Within r2SCAN+rVV10, the reaction SiH2Cl2(g) → SiHCl2* + H* (dissociative adsorption) at the two atoms of one dimer (bare Si and bare Si) on clean Si(001)-(2×1) with one subsurface Ge atom just below the reaction site (A = 2.36 nm² per surface cell) (remark: not checked against measurements) is found to have an E_ads before reaction (negative = bound) of -0.46 eV and a reaction energy from separated reactants to product of -2.40 eV. Within ωB97M-V//r2SCAN+rVV10, the reaction O-Zr(C5H5)(NMe2)2* + H → O-Zr(C5H5)(NMe2)* + HNMe2 (ligand's removal by a hydrogen atom; following O-H* + ZrCp(NMe2)3 → O-Zr(C5H5)(NMe2)2* + HNMe2; the grafted Zr is bonded to one O of the surface) on α-cristobalite SiO2(101) with 4.9 single silanols per nm² (1.63 nm² cell) (remark: not checked against measurements; the surface has already gained unpaired spins) is found to have an E_ads before reaction (negative = bound) of -0.39 eV. Within r2SCAN+rVV10, the etch step (*Si)2(*SiCl)SiCl + HCl(g) → (*Si)2SiCl2 + *SiHCl (HCl breaking the Si-Si dimer bond; biaxially strained by +2%) on Cl-Si(100) surface (2×1, 1 Cl on each dimer atom) (simulation cell of 1.23 nm²) (remark: not checked against measurements) is found to have an adsorption energy E_ads before reaction (negative = exothermic) of -0.16 eV and a product energy relative to the separated reactants of -0.34 eV. The etch step (*N)2(*NH)Si(CF3) + HF(g) → (*N)2SiF(CF3) + *NH2 (HF breaking the Si-N back bond (to *NH)) on NH2/NH-terminated β-Si3N4(0001) (6.0 NH2/nm², 6.0 NH/nm²) (simulation cell of 1.50 nm²) was studied in HSE06-D3(BJ)//r2SCAN+rVV10 (remark: not checked against measurements), where its adsorption energy E_ads before reaction (negative = exothermic) equals -0.61 eV and its product energy relative to the separated reactants equals 1.34 eV. Within RPBE//r2SCAN+rVV10, the reaction O-Hf(OMe)3* + H2O → O-Hf(OH)(OMe)2* + MeOH (co-reactant's ligand exchange; following O-H* + Hf(OMe)4 → O-Hf(OMe)3* + MeOH; the grafted Hf is bonded to two O of the surface) on hydroxylated monoclinic HfO2(-111) with 2.3 terminal and 2.3 bridging OH/nm² (A = 1.31 nm² per surface cell) (remark: not checked against measurements) is found to have an E_ads before reaction (negative = bound) of -0.59 eV, an energy of the separated products relative to the separated reactants of 0.09 eV, an E(adsorbed products) − E(separated reactants), before desorption of 0.10 eV and a desorption energy of the gas-phase product of -0.01 eV. The reaction O-H* + Si2Cl6 → O-Si(SiCl3)Cl2* + HCl (first ligand exchange; SiCl3 = trichlorosilyl) on OH-covered bixbyite In2O3(111), bridging OH site density 3.4 per nm² (A = 1.78 nm² per surface cell) was studied in ωB97M-V//r2SCAN+rVV10 (remark: not checked against measurements), where its E_ads before reaction (negative = bound) equals -1.68 eV and its ΔE_rxn from the separated reactants to the separated products, at the most favourable site found equals -1.35 eV. The reaction Ge2H6(g) → GeH3* + GeH3* (dissociative adsorption) at the two atoms of one dimer (bare Si and bare Si) on Si(001) 2×1 surface, H-terminated away from the reaction site, with one P atom in the nearest top-layer site of the same kind not bonded to the reaction site (P site unoccupied by H, 2.36 nm² periodic cell) was studied in HSE06-D3(BJ)//r2SCAN+rVV10 (remark: not checked against measurements), where its E_ads before reaction (negative = bound) equals -0.74 eV and its reaction energy from separated reactants to product equals -2.90 eV. The reaction H2 → H* + H* (dissociative adsorption) on clean (100) surface of TiN (A = 1.16 nm² per surface cell) was studied in rev-vdW-DF2//r2SCAN+rVV10 (remark: not checked against measurements), where its E_ads before reaction (negative = bound) equals -0.12 eV, its reaction energy from separated reactants to product equals 0.72 eV and its reaction energy relative to the separated reactants, product at the best site found equals 0.64 eV. The reaction (O)2AlCl* + H2O → (O)2Al(OH)* + HCl (co-reactant's ligand exchange; following O-H* + AlCl3 → O-AlCl2* + HCl and then O-H* + O-AlCl2* → (O)2AlCl* + HCl; the grafted Al is bonded to two O and one OH of the surface) on (0001)-oriented α-Al2O3 with a hydroxylated surface, 15.3 bridge-bonded OH per nm² (A = 1.37 nm² per surface cell) was studied in r2SCAN+rVV10 (remark: not checked against measurements), where its E_ads before reaction (negative = bound) equals -0.69 eV, its energy of the separated products relative to the separated reactants equals 0.55 eV, its E(adsorbed products) − E(separated reactants), before desorption equals -0.16 eV and its desorption energy of the gas-phase product equals 0.71 eV. Within rev-vdW-DF2//r2SCAN+rVV10, the etch step CHF3(g) → CF2 (near the surface, with no covalent bond to it) + F (on 1 Al) + H (on 1 N) (CHF3 breaking its C-F bond) on adsorbate-free AlN(10-10) (simulation cell of 0.93 nm²) (remark: not checked against measurements) is found to have an adsorption energy E_ads before reaction (negative = exothermic) of -0.65 eV and a product energy relative to the separated reactants of -1.18 eV. The ligand transfer F* + AlCl(CH3)2 → Cl* + AlF(CH3)2, which hands Cl to a top Ga atom (originally bonded to 6 F) on GaF3(01-12) at its sixfold site (2.01 nm² cell) was studied in HSE06-D3(BJ)//r2SCAN+rVV10 (remark: not checked against measurements), where its E_ads before reaction (negative = bound) equals -2.40 eV, its ΔE (separated reactants → separated products) equals -0.46 eV, its energy of the adsorbed products relative to the separated reactants, before desorption equals -2.92 eV and its desorption energy of the volatile product equals 2.46 eV. Within rev-vdW-DF2//r2SCAN+rVV10, the reaction SiH2(g) + H* → SiH3* (insertion in a surface bond) at a surface C atom on 4H-polytype SiC(000-1) covered by H (A = 0.98 nm² per surface cell) (remark: not checked against measurements; a structure isn't fully relaxed) is found to have an E_ads before reaction (negative = bound) of -0.48 eV and a reaction energy from separated reactants to product of -2.75 eV. The reaction InCH3(g) + H* → InH(CH3)* (insertion in a surface bond) at a surface P atom on H-covered GaP(001)-2×2 (one H on each dimer, 1.18 nm² cell) was studied in rev-vdW-DF2//r2SCAN+rVV10 (remark: not checked against measurements), where its E_ads before reaction (negative = bound) equals -0.56 eV and its reaction energy from separated reactants to product equals -1.01 eV. Within rev-vdW-DF2//r2SCAN+rVV10, the ligand transfer F* + SiHCl(CH3)2 → Cl* + SiHF(CH3)2, which hands Cl to the added Hf atom (originally bonded to 6 F) on HfF4(100) with one added HfF4 unit (surface area of 1.52 nm² per cell) (remark: not checked against measurements) is found to have an E_ads before reaction (negative = bound) of -0.64 eV, a ΔE (separated reactants → separated products) of -0.09 eV, an energy of the adsorbed products relative to the separated reactants, before desorption of -0.72 eV and a desorption energy of the volatile product of 0.64 eV. The ligand transfer O* + SF4 → O-SF3* + F*, which hands F to a top W atom (originally bonded to 5 O) on adsorbate-free m-WO3(001) (surface area of 1.08 nm² per cell) was studied in HSE06-D3(BJ)//r2SCAN+rVV10 (remark: not checked against measurements), where its E_ads before reaction (negative = bound) equals -0.67 eV, its reaction energy relative to the separated reactants equals 0.07 eV and its reaction energy relative to the separated reactants, at the most favorable site found equals -0.02 eV. Within rev-vdW-DF2//r2SCAN+rVV10, the reaction SiH3CH3(g) → SiH3* + CH3* (dissociative adsorption) at two bonded surface atoms (bare Ge and bare Ge) on otherwise H-passivated Ge(110) surface (A = 1.36 nm² per surface cell) (remark: not checked against measurements) is found to have an E_ads before reaction (negative = bound) of -0.36 eV and a reaction energy from separated reactants to product of -1.11 eV. Within ωB97M-V//r2SCAN+rVV10, the etch step *TiBr + HBr(g) → *TiBr-Br + H (on 1 O) (HBr splitting its H-Br bond; once the site has reacted with 1 HBr) on clean rutile TiO2(110) surface (surface area of 1.15 nm² per cell) (remark: not checked against measurements; sensitive to the slab's thickness) is found to have an E_ads before reaction (negative = bound) of -0.36 eV. Within RPBE//r2SCAN+rVV10, the reaction HfCl4 → HfCl3* + Cl* (dissociative adsorption) on bare RuO2(110) (1.18 nm² cell) (remark: not checked against measurements; its electronic state is in doubt; r2SCAN+rVV10's magnetism here may be an artefact) is found to have an E_ads before reaction (negative = bound) of -1.10 eV, a reaction energy from separated reactants to product of -0.98 eV and a reaction energy relative to the separated reactants, product at the best site found of -1.83 eV. The reaction O-H* + SnI4 → O-SnI3* + HI (first ligand exchange) on OH-covered wurtzite ZnO(0001) with 5.6 bridging OH groups per nm² (A = 1.08 nm² per surface cell) was studied in ωB97M-V//r2SCAN+rVV10 (remark: not checked against measurements; the polar slab has an unscreened field), where its E_ads before reaction (negative = bound) equals -3.02 eV, its energy of the separated products relative to the separated reactants equals -1.03 eV, its E(adsorbed products) − E(separated reactants), before desorption equals -1.03 eV and its desorption energy of the gas-phase product equals 0.00 eV.